First-principles data

According to r2SCAN on HSE06 geometries, a technetium-on-hafnium substitution in baddeleyite-type hafnium(IV) oxide (charge -1, spin 1, about C1 symmetry, nucleus: Hf with 7 O at 2.04 to 2.25 Å, 3.39 Å from the atom with the most spin) (remark: hardly checked against measurements for such a metal; the isotropic part lacks core polarization) has an isotropic component of the ¹⁷⁷Hf hyperfine tensor of 5.84 MHz and an axial part (A∥ − A_iso)/2 of the ¹⁷⁷Hf hyperfine tensor of 0.27 MHz.